Simulation summary

According to ωB97M-V//ωB97X-D3(BJ), the gas-phase dissociation Mn(allyl)2⁺ (rearranged) → Mn(allyl) + allyl⁺ (remark: not checked against measurements) has a D(0 K) of 4.28 eV.

At the r2SCAN with half a core hole level, an O atom (of a hydroxyl; neighbours Ga at 1.88 Å (which has 4 O), Zn at 2.10 Å (5 O), Zn at 2.23 Å (5 O); H at 0.973 Å; 0.97 Å from the defect) at interstitial H (charge +1; as a hydroxyl; nearest metals Ga at 2.4 Å, Zn at 2.5 Å, Zn at 2.7 Å, Zn at 2.8 Å and Ga at 2.9 Å) in amorphous InGaZnO4 (1 eV broadening, energy scale calibrated to ZnO's measured peak) (remark: not checked against measurements; a learned potential made the glass; includes a lasting rearrangement of the glass) shows an O K-edge absorption intensity at the top of peak 1 of 2 (as a cross section) of 1.68 Mb and a X-ray absorption cross-section σ at the 2nd of 2 O K-edge peaks of 0.49 Mb.

According to rev-vdW-DF2, MoO2(NH) adsorbed on Mo/N-terminated β-Mo2N(001) (remark: this method missed its lab check) has a formation energy taking Mo(s), NH3(g), H2O(g) and H2(g) as the reference states of -2.48 eV.

According to r2SCAN, the oxygen interstitial next to the oxygen interstitial in 4H-carborundum (4H polytype, charge 0, Cs symmetry, local vibrational mode: the 2nd highest of 4) has a fraction of the mode's kinetic energy on a C atom 1.39 Å from the defect's O atom of 0.43, a mode kinetic energy fraction on the defect O with the longer nearest-neighbor O–C distance of 0.30, a fractional contribution to the mode's kinetic energy from the defect oxygen atom whose nearest carbon neighbour is closer of 0.18 and a displacement angle θ from the c axis (defect O with the longer nearest-C distance) of 84 deg.

According to rev-vdW-DF2, the reaction Ni(dmap)2(g) + Si2H6(g) → NiSi2(s) + CH3N(CH3)CH2C(CH3)O(g) + CH3CHCH2(g) + CH3NCH2(g) + 3 H2(g) + H2O(g) (dmap: 1-dimethylamino-2-propoxide) (remark: this method missed its lab check, putting depositions too far uphill) has an E_elec(products) − E_elec(reactants) of 0.00 eV, a Δ_rG at 200 °C, p_i = 1 bar for every gas of -4.16 eV, a Δ_rG at 300 °C, p_i = 1 bar for every gas of -4.93 eV and a Δ_rG at 400 °C, p_i = 1 bar for every gas of -5.71 eV.

At the r2SCAN+rVV10 level, a free-standing (111) film of 5 cation layers cut from polar orthorhombic (Pca21) ZrO2 (polar axis c, with 3 NH3 taken up on each face per 46 Å² cell) (remark: not checked against measurements) shows an average length of the bond from NH3 to its 1 coordinating metal ion at the positive polar termination of 2.44 angstrom, an average Bader charge of NH3 coordinated to 1 cation on the positively polarized surface of 0.02 e, a mean M–(μ_2-O) bond distance on the face with positive bound charge of 2.06 angstrom, a mean net Bader charge of O coordinated to 2 metal atoms at the positive polar face of -1.31 e, a mean M–(μ_3-O) bond distance on the face with positive bound charge of 2.14 angstrom and a mean net Bader charge of O coordinated to 3 metal atoms at the positive polar face of -1.33 e.

At the PBEsol on r2SCAN geometries level, solute Al atoms in elemental ruthenium (P63/mmc) (remark: the same calculation in r2SCAN missed its lab check on differences between solutes) shows an equilibrium activation enthalpy of vacancy-assisted diffusion, with its most stable site as the zero of energy of 4.98 eV.

At the ωB97X-D3(BJ) level, gaseous Co(OH)⁺ (quartet, cation of: hydroxocobalt) shows a harmonic frequency 1 of 3 (lowest to highest) of 645 1/cm, a harmonic frequency 2 of 3 (lowest to highest) of 785 1/cm and a harmonic frequency 3 of 3 (lowest to highest) of 3816 1/cm.

At the harmonic transition-state theory on rev-vdW-DF2 level, the reaction SiH3SiH2SiH2* → SiH2SiH2* + SiH3* on Si/Ti-terminated C54-TiSi2(131) (axes a < b < c) (remark: this method missed its lab check on barriers; the path may not begin at the reactant's pose) shows a log₁₀(k_−1/s⁻¹), reverse step, per site with θ = 1 for each reacting adsorbate, T = 300 °C of 3.4.

At the r2SCAN + T-matrix and Boltzmann transport level, La on In's site in bixbyite In2O3 (Ia-3) (C2-symmetric In site, neutral, 1e20 defects/cm³) (remark: this method missed its lab check) shows a lattice thermal conductivity at 300 K with defect scattering from the mass difference only of 13.3 W/mK and a LTC at 300 K with the defect modelled solely by changes in interatomic force constants of 12.1 W/mK.

At the HSE06 level, a lattice vacancy next to the oxygen interstitial in elemental silicon (charge +1, spin 1/2, about C2v symmetry, nucleus: Si with 4 Si at 2.36 to 2.37 Å, 5.76 Å from the atom with the most spin, mean of 2 alike) (remark: the isotropic part lacks core polarization) shows a ²⁹Si Fermi contact term of -10.1 MHz and an anisotropic HF interaction constant b for ²⁹Si (defined by A∥ = a + 2b) of 0.60 MHz.

According to HSE06-D3(BJ)//r2SCAN+rVV10, ethanol adsorbed on SiOCH, modeled as methylated amorphous SiO2 with 2.8 Si-CH3 and 1.4 OH per nm² (supercell area of 1.45 nm²) (remark: not checked against measurements; one patch of a glass that a learned potential made; the slab may have a lower form) has a molecular adsorption energy (negative if bound) of -0.78 eV.